SiO2 on (111)-oriented Si, O atom (bonded to 1 H at 0.96 Å and 1 Si at 1.61 Å with an angle of 115°; 3.1 Å from the defect's centre; 4.5 Å into the amorphous SiO2 from the interface) at a Si dangling bond (backed by two O and one Si) with added F (charge 0; 1.6 Å into the amorphous SiO2 from the interface) in a stack; r²SCAN ΔSCF on HSE06 geometries (remark: atoms' shifts narrowly missed their lab check; one small model of the interface); core-level O 1s binding-energy shift (relative to the same atom without the defect): -0.45 eV
amorphous In-Ga-Zn oxide (In:Ga:Zn = 1:4:1), O atom (neighbours Ga at 1.81 Å (which has 4 O), Zn at 1.92 Å (4 O), Ga at 1.97 Å (3 O); 3.49 Å from the defect) at an O vacancy with one H 3.1 Å away (charge -1; as H on metal; the missing O was bonded to 3 Ga; the metals nearest to the vacant site are Ga at 1.6 Å, Ga at 2.3 Å, Ga at 2.6 Å, Ga at 3.0 Å and Zn at 3.2 Å); HSE06 ΔSCF on r²SCAN geometries (remark: not checked against measurements; a learned potential made the glass; it may ionize in a larger cell; metals trap two of the electrons, and in HSE06 such forms are almost never as stable as charge +1; includes a lasting rearrangement of the glass; without the cell's charged background, about 0.2 eV higher per unit of positive charge); core-level O 1s binding-energy shift (relative to its element's mean in the defect-free film): -0.36 eV